DFT results

## KTaO3 [Pm-3m], Al substituting for Ta, 1 in 8
LDA results
remark: doubtful: the moment doesn't fit the electron count, so bands are partly filled on this k-mesh
net spin magnetisation per cell: 1.333 μ_B
maximum local spin moment: 0.138 μ_B

## ZrIn$_{2}$F$_{6}$ [C2/m, No. 12], Cl-for-F substitution ($\mathrm{Cl_{F}}$) (site 1 of 2), 1 in every 18 substituted
PBEsol results
computed widest gap in the density of states around E$_{F}$: 2.688 eV
computed energy gap between occupied and unoccupied states: 2.688 eV

## ordered SnS$_{1.75}$Te$_{0.25}$ [Pm, No. 6], In-for-Sn substitution ($\mathrm{In_{Sn}}$) (site 2 of 4), with 12.5% indium
r2SCAN+rVV10 results
remark: doubtful: the average over energy may be far from the value at the Fermi level itself, and can even change the other way
DOS within ~0.4 eV of E$_{F}$: 0.387 states/eV per atom

## Ga$_{4}$InAu$_{3}$Ca$_{2}$ [P$\bar{4}$m2, No. 115], neutral Ca-on-Au antisite defect ($\mathrm{Ca_{Au}}$) (5-fold site), 30-atom supercell, referenced to the pure elements
r2SCAN results
formation enthalpy: 2.2 eV

## ordered Hf$_{0.6}$Ti$_{0.4}$N [I4/mmm, No. 139], Ta-for-Hf substitution ($\mathrm{Ta_{Hf}}$) (site 2 of 2), 1 in every 15 substituted
r2SCAN+rVV10 results
DOS within ~0.4 eV of E$_{F}$: 0.381 states/eV per atom

## NiPt$_{6}$W [P4/mmm, No. 123], neutral Ni vacancy ($\mathrm{V_{Ni}}$), 32-atom supercell, referenced to the pure elements
PBEsol results
formation enthalpy: 0.6 eV

## Y$_{4}$SiSb$_{2}$ [I$\bar{4}$2d, No. 122]
HSE06 results
DOS within ~0.4 eV of E$_{F}$: 0.706 states/eV per atom

## BiY$_{2}$La$_{2}$Sb [Imma, No. 74]
optB88-vdW results
DOS within ~0.4 eV of E$_{F}$: 1.047 states/eV per atom

## Ta$_{2}$O$_{5}$ [Cmmm, No. 65], Rh-for-Ta substitution ($\mathrm{Rh_{Ta}}$), 1 in every 12 substituted
r2SCAN+D3(BJ) results
net spin magnetisation per cell: 2 μ_B
maximum local spin moment: 0.716 μ_B

## Sn$_{4}$Mg$_{2}$Sr [P$\bar{1}$, No. 2]
r2SCAN results
DOS within ~0.4 eV of E$_{F}$: 0.358 states/eV per atom

## Sn$_{3}$AlCa$_{4}$ [I4/mcm, No. 140]
BEEF-vdW results
DOS within ~0.4 eV of E$_{F}$: 0.280 states/eV per atom

## Al$_{2}$Au$_{2}$Sr(100) [I4/mmm, No. 139], film thickness 6.5 Å
r2SCAN results
DOS within ~0.2 eV of E$_{F}$: 0.475 states/eV per atom

## PdSeO$_{3}$, neutral Pd vacancy ($\mathrm{V_{Pd}}$) in a sheet, periodic cell with 40 atoms
r2SCAN+rVV10 results
remark: doubtful
VBM depth below vacuum: 5.8 eV

## SnMg$_{3}$Se$_{4}$ [I$\bar{4}$2m, No. 121]
PET-MAD-S 1.6 (machine-learned potential) results
softest optical mode frequency at q = 0 (negative if unstable): 54.16 cm^-1

## MgSc2In [Pmmm]
PBEsol results
incompressibility: 62 GPa

## CaSr$_{2}$BaSb$_{2}$O [I4mm, No. 107]
LDA results
mean atomic volume: 29 Å^3/atom